HgFr$_2$F$_2$Cl$_2$ [I4/mmm, No. 139], (100) slab, d$_{slab}$ = 12.4 Å by r²SCAN → E$_{vac}$ − E$_{CBM}$ 3.15 eV
CdPb$_3$SSe$_3$, neutral Se antisite on the S site in a sheet, supercell of 32 atoms by LDA (remark: doubtful) → E$_{vac}$ − E$_{CBM}$ 3.91 eV
CaSnO3, (110) film, about 12 Å thick (on the ordered crystal's own axes), with Ba for the outermost Ca by PBEsol+D3(BJ) (remark: doubtful: the cells may differ in a second way, such as a distortion that only some of them made, so their differences needn't come from the stated change) → E$_{vac}$ − E$_{CBM}$ 2.24 eV
CuHg2BS4 [I-4], (100) surface, 5.4 Å film by r2SCAN+rVV10 → E$_{vac}$ − E$_{CBM}$ 3.65 eV
Al$_4$GaAs$_2$Sb$_3$ [Cm, No. 8], (010) slab, d$_{slab}$ = 6.3 Å by r2SCAN+rVV10 → E$_{vac}$ − E$_{CBM}$ 4.88 eV
SnAgScS$_3$ [Cmcm, No. 63], (010) slab, d$_{slab}$ = 13.7 Å by r²SCAN → E$_{vac}$ − E$_{CBM}$ 4.19 eV
Ba$_2$HgSbBi [Cmc2$_1$, No. 36], (100) slab, d$_{slab}$ = 9.8 Å by r²SCAN → E$_{vac}$ − E$_{CBM}$ 2.73 eV
Rb$_2$Cs$_2$OAt$_2$ [I4/mmm, No. 139], (100) slab, d$_{slab}$ = 14.2 Å by HSE06 → E$_{vac}$ − E$_{CBM}$ 1.69 eV